| crystal | space group | case | functional | remark | result |
|---|---|---|---|---|---|
| tetragonal HfBa₂S₄ | I4/mmm | - | DFT (PBEsol) | - | volume per atom 27 Å3/atom |
| cubic InCuZr₆ | Pm3̄ | - | vdW-DF-cx | - | DOS near EF (about ±0.2 eV) 0.888 states/eV per atom |
| hexagonal Cu₃Pt₂Ba | P6/mmm | - | DFT (PBEsol) | without LO-TO splitting | highest-frequency Γ mode without LO–TO splitting 231 1/cm |
| tetragonal Mg₂Hg₂Se₃Te | P4̄m2 | +1.6% equibiaxial strain in (100), other strain components zero | DFT (r2SCAN) | - | strain energy per atom 4.719 meV atom⁻¹; mean in-plane stress σ∥ (positive = tensile) 1.566 GPa |